Compound; Space group; Functional; Static dielectric constant ε0
Mn4O7; P-1; r²SCAN, with HSE06's ε∞; 15.1
wurtzite-stannite Cu2MgSiS4; -; r²SCANh; 7.6